First-principles data

Compound	Symmetry	Case	Functional	Result
monoclinic Zn3MgHg2S6	Cm, No. 8	under +4.5% shear between [001] and [010]	B3LYP	computed lowest direct bandgap 2.088 eV
CaO3	Aea2	-	MACE-MPA-0 (machine-learned potential)	formation energy from the elements -1.61 eV atom⁻¹
LiRbK2OI2	I4mm	-	PBEsol	CBM effective mass 0.35 m0
orthorhombic SnTi2PbO6	Amm2, No. 38	-	r2SCAN	volume 13.4 Å^3/atom